transition-state theory on RPBE//r2SCAN+rVV10 gives the reaction O-H* + Si3H8 → O-SiH2(SiH3)* + SiH4 (first ligand exchange) on α-cristobalite SiO2(101) with 4.9 single silanols per nm² (1.63 nm² cell) (remark: r2SCAN+rVV10 missed its lab check on barriers) a log10 of the rate of crossing the barrier in s⁻¹ (from the gas at 1 Torr, per free site, 100 °C) of -26.8, a log10 of the rate of crossing the barrier in s⁻¹ (from the gas at 1 Torr, per free site, 200 °C) of -21.1, a log10 of the rate of crossing the barrier in s⁻¹ (from the gas at 1 Torr, per free site, 300 °C) of -17.3 and a log10 of the rate of crossing the barrier in s⁻¹ (from the gas at 1 Torr, per free site, 400 °C) of -14.6.